DFT results

Ni2GeSi [Pmc21], -0.5% biaxial strain in the (010) plane by DFT (PBEsol) -> volume 12 Å³ per atom
C11b TaNi₂, +2.25% biaxial strain in the (100) plane by DFT (r2SCAN) -> calculated band gap 0.0 eV
Cu2PBr [R3m] by DFT (PBE) -> density of states within about 0.2 eV of the Fermi level 0.520 states/eV per atom, mean Fermi velocity 4.269 10⁵ m/s
defect chalcopyrite CdGa₂Te₄, +1.5% uniaxial strain along [001] by DFT (PBE) -> calculated band gap 1.0 eV
InGaAlN3 [P3m1], -0.75% biaxial strain in the (11-20) plane by HSE06@PBE -> calculated smallest direct gap 2.941 eV
ordered AsSbS₁.₅TeSe₀.₅, isolated sheet by DFT (PBEsol) -> hole mass (harmonic mean over directions) 0.264 m_e
TiVO₄ [#65] by DFT (PBE) -> lattice constant a 6.513 Å, lattice constant b 6.573 Å, lattice constant c 2.901 Å, density 4.353 g/cm³, mean distance to the nearest neighbour 1.934 Å
Ba2ZrTiO6 [Amm2], +2% biaxial strain in the (001) plane by DFT (PBE) -> volume 15 Å³ per atom
Zn₂Al₃ [#12], +2% biaxial strain in the (100) plane by DFT (PBEsol) -> density of states within about 0.2 eV of the Fermi level 0.356 states/eV per atom, energy relative to the unstrained cell 3.151 meV/atom, mean in-plane stress, positive in tension 1.729 GPa
ordered W₀.₅Mo₀.₅O₃, isolated sheet, +1.5% uniaxial strain along a shortest lattice vector by revTPSS (remark: doubtful) -> ionization potential 8.1 eV
zinc-blende GaN [F-43m], +3% biaxial strain in the (110) plane, other dimensions held by DFT (r2SCAN) -> mean electron effective mass 0.15 electron masses [measured: unstrained GaN (zincblende, F-43m): electron mass 0.15 m_e]
ordered Sc₀.₆Al₀.₄N [#166] by DFT (PBEsol) -> lattice constant a 3.060 Å, lattice constant c 37.16 Å, density 4.279 g/cm³, mean distance to the nearest neighbour 2.138 Å, shortest distance from Al to its first shell of neighbours 2.095 Å, longest distance from Al to its first shell of neighbours 2.096 Å
Cr3Ge [Pm-3m] by PBEsol+SOC -> calculated band gap 0.0 eV [measured: Cr3Ge (A15, Pm-3n): band gap 0 eV (a metal, no gap)]
ScAlSi₂O₇ [#5] by hybrid DFT (HSE06) -> calculated band gap 6.5 eV
Cu3Au-type PtCu₃ by revPBE -> density of states within about 0.2 eV of the Fermi level 0.414 states/eV per atom
ordered Ga₀.₈Al₀.₂P₀.₈As₀.₂ [#44] by DFT (PBEsol) -> formation energy -0.4 eV per atom
LiAuO [Fddd], -2.25% uniaxial strain along [100] by DFT (PBE) -> lattice constant a 7.403 Å, lattice constant b 8.774 Å, lattice constant c 9.845 Å, density 9.136 g/cm³, mean distance to the nearest neighbour 1.994 Å, shortest distance from Au to its first shell of neighbours 2.091 Å
ordered IrNiGe₀.₇₅Si₁.₂₅ [#6] by MACE-MPA-0 (machine-learned potential) (remark: without LO-TO splitting) -> highest zone-center phonon frequency 391 cm⁻¹
ordered Hf₀.₂₅Zr₀.₇₅Si [#6] by DFT (PBEsol) -> density of states within about 0.2 eV of the Fermi level 0.246 states/eV per atom
NbWMo2S8 [Pmm2], -1% biaxial strain in the (010) plane by r2SCAN+D3(BJ) -> longest distance from S to its first shell of neighbours 2.449 Å, strain normal to the (010) plane 0.325 %
CuAl₃ [#123] by DFT (r2SCAN) -> density 4.105 g/cm³, mean distance to the nearest neighbour 2.633 Å, lattice constant a 2.767 Å, lattice constant c 7.633 Å, shortest distance from Cu to another atom 2.588 Å
Li₆NBr₃ [#225] by HSE06@PBE -> calculated band gap 3.4 eV
Mo₃P [#121], -3.6% biaxial strain in the (001) plane by DFT (r2SCAN) -> strain normal to the (001) plane 3.766 %
ordered Hf₀.₅Zr₀.₅SeTe [#6], -2% uniaxial strain along [010] by DFT (LDA) -> density of states within about 0.2 eV of the Fermi level 0.230 states/eV per atom